First-principles data

Q: What does DFT (PBEsol) give for a (110)-oriented film of MoTiC (thickness ≈ 8 Å)?
A: The D(E) averaged from about 0.2 eV below to about 0.2 eV above EF is 0.703 states/eV per atom.

Q: What does DFT (PBEsol) give for the (110) surface of full-Heusler Mn₂TiGe (8.2 Å thick film) (remark: doubtful)?
A: The D(E) averaged from about 0.2 eV below to about 0.2 eV above EF is 0.846 states/eV per atom, the spin polarisation of the electronic states near the Fermi level is -49.75 % and the highest spin moment of any atom is 2.209 μB.

Q: What does hybrid DFT (HSE06) give for the (10-10) surface of trigonal In₂Ti₆O (P-3m1) (10.2 Å thick film)?
A: The D(E) averaged from about 0.2 eV below to about 0.2 eV above EF is 0.599 states/eV per atom.

Task: estimate the DFT (LDA) result for the (0001) surface of hexagonal Zn₃Ti (P6₃/mmc) (6.4 Å thick film).
Answer: D(E) averaged from about 0.2 eV below to about 0.2 eV above EF 0.986 states/eV per atom

Task: estimate the BLYP result for the (110) surface of CoPd4Al5 (P4/mmm) (8.5 Å film).
Answer: D(E) averaged from about 0.2 eV below to about 0.2 eV above EF 0.397 states/eV per atom, spin polarisation of the electronic states near the Fermi level -6.35 % and highest spin moment of any atom 0.311 μB

Task: estimate the DFT (PBEsol) result for the (001) surface of orthorhombic BiInMg (Pnma) (12.8 Å thick film).
Answer: D(E) averaged from about 0.2 eV below to about 0.2 eV above EF 0.287 states/eV per atom

Q: What does DFT (r2SCAN) give for the (010) surface of HfPdSi2 (Pmc21) (7.0 Å film)?
A: The D(E) averaged from about 0.2 eV below to about 0.2 eV above EF is 0.655 states/eV per atom.

Q: What does SOGGA give for a (100) film of LaNiCuSi2 (about 8 Å thick (on the ordered crystal's own axes), with Au for the outermost Cu)?
A: The D(E) averaged from about 0.2 eV below to about 0.2 eV above EF is 0.625 states/eV per atom.

Task: estimate the DFT (PBEsol) result for triclinic BiAu₅S₄ (P-1).
Answer: D(E) averaged from about 0.2 eV below to about 0.2 eV above EF 0.052 states/eV per atom, isotropic shear modulus μ (Hill approximation) 12.70 GPa, Hill Young's modulus EH 33.49 GPa, ν (Hill average) 0.319, aggregate compressional wave velocity VP 2.199 km/s and transverse sound velocity vt of the polycrystalline aggregate 1.134 km/s

Task: estimate the BEEF-vdW result for a (001) film of Ni2Al5 (about 10 Å thick, with Ga for the outermost Al).
Answer: D(E) averaged from about 0.2 eV below to about 0.2 eV above EF 0.407 states/eV per atom

Q: What does optPBE-vdW give for the (110) surface of cubic GaAu₂Mn (Fm-3m) (4.5 Å thick film)?
A: The D(E) averaged from about 0.2 eV below to about 0.2 eV above EF is 0.516 states/eV per atom and the highest spin moment of any atom is 4.044 μB.

Q: What does SG4 give for the (10-10) surface of YCuIn (P-62m) (6.4 Å film)?
A: The D(E) averaged from about 0.2 eV below to about 0.2 eV above EF is 1.058 states/eV per atom.

Task: estimate the DFT (r2SCAN) result for the (010) surface of orthorhombic Ni₂PtB (Cmcm) (8.3 Å thick film).
Answer: D(E) averaged from about 0.2 eV below to about 0.2 eV above EF 0.646 states/eV per atom

Q: What does DFT (PBEsol) give for the (110) surface of tetragonal AgPd₂V (P4/mmm) (9.8 Å thick film)?
A: The D(E) averaged from about 0.2 eV below to about 0.2 eV above EF is 0.834 states/eV per atom.

Task: estimate the TM result for the (100) surface of LaGa2Al4 (Cmmm) (6.3 Å film) (remark: doubtful).
Answer: D(E) averaged from about 0.2 eV below to about 0.2 eV above EF 0.531 states/eV per atom

Task: estimate the DFT (r2SCAN) result for the (100) surface of CaBe2Ge2-type Pd₂SrSb₂ (6.9 Å thick film).
Answer: D(E) averaged from about 0.2 eV below to about 0.2 eV above EF 0.659 states/eV per atom

Task: estimate the DFT (r2SCAN) result for orthorhombic GaNiV₄ (Cmmm).
Answer: D(E) averaged from about 0.2 eV below to about 0.2 eV above EF 0.670 states/eV per atom

Task: estimate the DFT (r2SCAN) result for the (100) surface of MgRu2Ge2 (I4/mmm) (6.3 Å film).
Answer: D(E) averaged from about 0.2 eV below to about 0.2 eV above EF 0.462 states/eV per atom

Q: What does DFT (r2SCAN) give for the (001) surface of orthorhombic AlAg₂SrSe₄ (I222) (7.8 Å thick film)?
A: The D(E) averaged from about 0.2 eV below to about 0.2 eV above EF is 0.496 states/eV per atom.

Task: estimate the DFT (LDA) result for the (10-11) surface of Pt2AuSn4 (R-3m) (11.3 Å film).
Answer: D(E) averaged from about 0.2 eV below to about 0.2 eV above EF 0.319 states/eV per atom

Q: What does DFT (LDA) give for a (100) film of IrCuZnGa (about 10 Å thick, with Au for the outermost Cu) (remark: doubtful)?
A: The D(E) averaged from about 0.2 eV below to about 0.2 eV above EF is 0.406 states/eV per atom.

Q: What does BLYP give for cubic Ru₂HfGe (Fm-3m) (remark: doubtful)?
A: The D(E) averaged from about 0.2 eV below to about 0.2 eV above EF is 0.110 states/eV per atom.

Task: estimate the DFT (r2SCAN) result for FeCo2Ni2 (R-3m).
Answer: D(E) averaged from about 0.2 eV below to about 0.2 eV above EF 0.804 states/eV per atom, spin polarisation of the electronic states near the Fermi level -67.04 %, isotropic shear modulus μ (Hill approximation) 92.39 GPa, Hill Young's modulus EH 242.0 GPa, c11 377.3 GPa and c12 145.1 GPa

Q: What does DFT (PBEsol) give for the (100) surface of monoclinic Sb₅Se₅S₂ (C2/m) (19.7 Å thick film)?
A: The D(E) averaged from about 0.2 eV below to about 0.2 eV above EF is 0.316 states/eV per atom.

Task: estimate the DFT (r2SCAN) result for hexagonal PdCa₃Ba (P6₃/mmc) (remark: doubtful).
Answer: D(E) averaged from about 0.2 eV below to about 0.2 eV above EF 0.862 states/eV per atom

Task: estimate the hybrid DFT (HSE06) result for the (001) surface of monoclinic Al₂Zn₄Sc₃ (C2/m) (7.3 Å thick film).
Answer: D(E) averaged from about 0.2 eV below to about 0.2 eV above EF 0.480 states/eV per atom

Q: What does DFT (PBEsol) give for Fe3CoPt4 (P4/mmm)?
A: The D(E) averaged from about 0.2 eV below to about 0.2 eV above EF is 0.778 states/eV per atom, the spin polarisation of the electronic states near the Fermi level is -46.36 %, the isotropic shear modulus μ (Hill approximation) is 113.2 GPa, the Hill Young's modulus EH is 293.2 GPa, the c11 is 456.4 GPa and the c12 is 89.74 GPa.

Task: estimate the DFT (r2SCAN) result for tetragonal PtIrSc₂ (P4/mmm) (remark: doubtful).
Answer: D(E) averaged from about 0.2 eV below to about 0.2 eV above EF 0.401 states/eV per atom

Task: estimate the hybrid DFT (HSE06) result for Sc6IrAs2 (P-62m).
Answer: D(E) averaged from about 0.2 eV below to about 0.2 eV above EF 0.808 states/eV per atom

Task: estimate the hybrid DFT (HSE06) result for a (110) film of NbPd2 (about 9 Å thick, with Ti for the outermost Nb).
Answer: D(E) averaged from about 0.2 eV below to about 0.2 eV above EF 0.418 states/eV per atom

Q: What does HISS give for rhombohedral AgPt₃ (R-3m)?
A: The D(E) averaged from about 0.2 eV below to about 0.2 eV above EF is 0.671 states/eV per atom and the average Fermi velocity is 6.393 10⁵ m/s.

Task: estimate the HSE12s result for the (10-10) surface of MnAl6Si2 (P-62m) (11.8 Å film) (remark: doubtful).
Answer: D(E) averaged from about 0.2 eV below to about 0.2 eV above EF 0.254 states/eV per atom